DFT results

Crystal  Space group  Method  Remark  Magnetic moment per atom [μB per atom]
Si₂BP  I4̄2d, tetragonal  r²SCAN+rVV10  -  0.0
Sr₃Pt₂Zn₃  Cmcm, orthorhombic  r2SCAN meta-GGA  -  0.0
Zr₁₀Al₃Sb₃  P6̄2m, hexagonal  r²SCAN+rVV10  -  0.0
KIn₄Cl₅  Immm, orthorhombic  HSE06 hybrid DFT  -  0.0
Cu16Zn7CoSn8S32  I-4  r2SCAN meta-GGA  -  0.0
PtSi2  Pnnm  r2SCAN meta-GGA  -  0.0
AuAl₁₆Ti₇O₄₀  Fmm2, orthorhombic  r2SCAN meta-GGA  the magnetic order is undecided  0.0
Zn2AlAsS2  P3m1  r2SCAN meta-GGA  -  0.0
Rb₂PrCl₅  Pnma, orthorhombic  r²SCAN+rVV10  4f moments left out  0.0
ZnAlPSe  Pmn21  r²SCAN+rVV10  -  0.0
Nb₆V₇  R3̄m, rhombohedral  r2SCAN meta-GGA  -  0.0
Ag₈In₈NTe₁₅  C2, monoclinic  HSEsol  -  0.0